Simulation summary

## Fe4Pd4Pt (I4/mmm)
r2SCAN meta-GGA results
volume: 13.9 Å³ per atom

## ordered Y3GeTe0.5Se1.5 (C2/m)
HSE06 hybrid DFT results
calculated band gap: 0.00 eV

## C8H16N2O12Se2V2 (P-1)
r²SCAN+rVV10 results
electron mass within layers: 47 m_e
electron density of states mass: 18 m_e
effective density of conduction states at 300 K: 2e+21 per cm³
distance to the next conduction band of its spin: 0.00 eV
hole density of states mass: 18 m_e
effective density of valence states at 300 K: 1.9e+21 per cm³

## Ca2RuZn6 (P-3m1)
r2SCAN meta-GGA results
mean interband ε2 from 800 to 2500 nm: 48

## Sr6NbO8 (Fm-3m)
r²SCAN shifted to the HSE06 gap results
refractive index at long wavelengths: 1.96
electronic permittivity: 3.83
refractive index at 589 nm: 1.96
onset of direct absorption at 1 per μm: 1.49 eV
calculated onset above band gap: 0.16 eV
onset of direct absorption at 10 per μm: 2.03 eV

## Ta6Cr5Mn (Immm)
r2SCAN meta-GGA results
shear modulus: 86.7 GPa
Young's modulus: 229 GPa
Poisson ratio: 0.32
density: 13.2 g/cm³
hydrostatic bulk modulus: 212 GPa
universal anisotropy index: 0.44

## Cu6AgSn (P-6m2)
r2SCAN meta-GGA results
permittivity at 633 nm (ε1): -17
permittivity at 633 nm (ε2): 9.6

## Li3Tl3VCl8 (R-3m)
HSE06 hybrid DFT results
sizes of the largest moments within atomic spheres (V): 2.53 μB

## Zn2MnO3 (Cc)
r²SCAN+U results
net moment: 0.00 μB per atom

## CuC10N2H6I4Br2 (P-1)
r²SCAN+rVV10 results
hole mass (at 12° from the normal to the bc plane): 3.2 m_e
hole mass (at 17° from c): 15 m_e
hole mass (at 14° from the normal to the ac plane): 39 m_e

## Cu3ScSe3 (R-3)
r²SCAN shifted to the HSE06 gap results
refractive index at long wavelengths: 3.19
electronic permittivity: 10.2
refractive index at 589 nm: 3.93
birefringence at long wavelengths: 0.236
birefringence at 589 nm: 0.039
onset of direct absorption at 1 per μm: 1.92 eV

## K2Pa2Te5 (Cmce)
r²SCAN+rVV10 results
nearest neighbours (Pa–Te): 3.13 Å
nearest neighbours (K–Te): 3.46 Å

## C9H6INO (P21/c)
r²SCAN+rVV10 results
energy above hull: 395 meV/atom
cohesive energy: 5.09 eV/atom
density: 2.22 g/cm³
formation energy with spin-orbit coupling: 0.052 eV/atom

## Sr2CaGa (P4/mmm)
r2SCAN meta-GGA results
width of hyperbolic range: 0.00 eV
mean interband ε2 from 800 to 2500 nm: 36

## BaAu4Ge2 (C2/m)
r2SCAN meta-GGA results
plasma frequency: 3.82 eV
rms Fermi velocity: 7.71 ×10⁵ m/s
resistivity times mean free path: 27.6 ×10⁻¹⁶ Ω m²
lowest plasma frequency: 2.90 eV
highest plasma frequency: 4.32 eV
resistivity times mean free path along best axis: 22.5 ×10⁻¹⁶ Ω m²

## C2H6N4O (P21/c)
r²SCAN+rVV10 results
bulk modulus: 19 GPa

## FrCo5Se8 (C2/m)
r2SCAN meta-GGA results
electrons per atom (filled shells, Co 3d): 7.7
band centre from the Fermi level (filled shells, Co 3d): -1.95 eV
electrons per atom (filled shells, Se 4p): 4.5
band centre from the Fermi level (filled shells, Se 4p): -3.81 eV

## C11H14N2O (C2/c)
r²SCAN+rVV10 results
volume: 8.9 Å³ per atom

## C8H23Cl2N3V (Cc)
HSE06 hybrid DFT results
calculated least direct gap: 4.25 eV

## Ba2YCo2F11 (P32)
HSE06 hybrid DFT results
sizes of the largest moments within atomic spheres (Co): 2.62 μB

## Cs3Ac2ScS6 (C2/m)
r²SCAN+rVV10 results
energy above hull: 40 meV/atom
cohesive energy: 4.82 eV/atom
density: 4.79 g/cm³
formation energy with spin-orbit coupling: -2.092 eV/atom

## HfNb2Ge (Cmcm)
r2SCAN meta-GGA results
quadrupole coupling size (Ge): 11.8 MHz
highest NQR line (Ge): 1.90 MHz

## La3Pd3Zn (Cmcm)
r2SCAN meta-GGA results
width of hyperbolic range: 0.00 eV
mean interband ε2 from 800 to 2500 nm: 43

## UCo5 (R-3m)
r2SCAN meta-GGA results
net spin moment (with spin-orbit coupling): 5.03 μB per formula unit